Calculated properties

FeB-type MnB, (0 0 1) surface plane, film 8.1 angstroms in thickness by GGA-PBEsol → specific surface energy 3.65 J m-2